[SCAN] Sr₄Ir₄Ga₂SiGe (I4mm, #107) (remark: doubtful: it includes the strain energy of another functional's geometry): E_form = -0.68 eV per atom
[MS-B86bl] NiPdSe₂ (Pnnm, #58): calculated band gap = 0.00 eV
[hybrid DFT (HSE06)] Mg₃Pb₃Se₂Te₄ (P3m1, #156): calculated direct band gap = 1.248 eV
[hybrid DFT (HSE06)] Pb₂Sn₂MgS₅ (R3m, #160), at 8 gigapascals: calculated band gap = 0.00 eV
[mBJ] YGeTaO₆ (P312, #149), -3% biaxial strain parallel to (0001), zero out-of-plane strain: energy at which optical absorption first reaches 10 per micrometre = 5.917 eV, optical reflectance for 589 nm light = 9.893 %, refractive index at 589 nm = 1.918, imaginary refractive index (589 nm) = 0.000, refractive index at 193 nm = 2.660, imaginary refractive index (193 nm) = 0.849
[PET-MAD-S 1.6 (machine-learned potential)] Ag₉NTe₃ (Pm3̄m, #221): isotropic aggregate VP = 3.021 km/s, S-wave velocity of the polycrystalline material = 1.080 km/s, Debye temperature derived from elastic moduli = 132.1 K
[MACE-MPA-0 (machine-learned potential)] Pt3AgCu2Al2 (Pmmm): compression modulus = 173 GPa
[DFT (r2SCAN)] Ge₂Sn₄Se₅Te (P3m1, #156) (remark: doubtful): hole effective mass mh* harmonically averaged over directions = 0.186 m_0
[r2SCAN+D3(BJ)] monoclinic CBr4 (C2/c): shortest C–neighbor distance in the first coordination shell = 1.938 Å, longest center-to-vertex distance in the C coordination polyhedron = 1.951 Å
[DFT (PBEsol)] Fr₂NaLiS₂ (P4̄m2, #115): Debye temperature derived from elastic moduli = 165.2 K
[MEAM (force field)] NiCo (Pm3̄m, #221): volume = 11.0 Å³ per atom
[LAK] MoRuCo (Amm2, #38), (001) in-plane biaxial strain of +1%: density of states within about 0.2 eV of the Fermi energy = 0.903 states/eV per atom
[mTASK] Pb₂Hg₂SSe₃ (P3m1, #156): hole effective mass mh* harmonically averaged over directions = 0.324 m_0
[revTPSS] Hf₄MnFe₃ (P4/mmm, #123), at 4 gigapascals: density of states within about 0.2 eV of the Fermi energy = 0.472 states/eV per atom, spin polarization around the Fermi energy = -32.84 %, largest local magnetic moment (spin contribution) = 0.371 μB
[DFT-LDA] Ag₃Pd₃InSb (Imm2, #44), (010) in-plane biaxial strain of +2.4%: density of states within about 0.2 eV of the Fermi energy = 0.392 states/eV per atom
[TPSS] HfNbCS (P-3m1) (remark: doubtful: it includes the strain energy of another functional's geometry): E_form = -1.20 eV per atom
[DFT (PBEsol)] Sn₂Cr₃S₈ (C2/m, #12): volume = 19.9 Å³ per atom
[hybrid DFT (HSE06)] PtNi₂CuRu₄ (P4mm, #99): stiffness matrix element C33 = 328.4 GPa, stiffness matrix element C44 = 176.4 GPa, Poisson's ratio (Voigt–Reuss–Hill average) = 0.306, isotropic aggregate VP = 5.829 km/s, S-wave velocity of the polycrystalline material = 3.081 km/s, Debye temperature derived from elastic moduli = 439.7 K
[MS2] Rb₂AgTlF₆ (Fm3̄m, #225): calculated band gap = 0.55 eV
[DFT (PBEsol)] Zr₈Co₃Cu (C222, #21): calculated band gap = 0.00 eV
[DFT (r2SCAN)] Nb₂TaV₂Al (C2/m, #12), +1.5% shear, axes [001] and [010]: density of states within about 0.2 eV of the Fermi energy = 0.920 states/eV per atom, strain energy per atom = 0.798 meV atom⁻¹, shear stress τ = 1.059 GPa
[hybrid DFT (HSE06)] HfSSe (P6₃mc, #186): calculated band gap = 1.49 eV
[DFT (r2SCAN)] Cs₂GeCl₂At₂ (I4/mmm, #139): volume = 40.6 Å³ per atom
[PET-OMat-S (machine-learned potential)] AgBC4N4 (P-43m), +0.8% biaxial strain in the (001) plane: volume = 19.2 Å³ per atom